Calculated properties

When Heusler Pd₂MgSb is calculated with r²SCAN, the formation energy is -0.59 eV atom⁻¹.

When YGe₃ (Cmcm) is calculated with r2SCAN+rVV10, the formation energy is -0.51 eV atom⁻¹.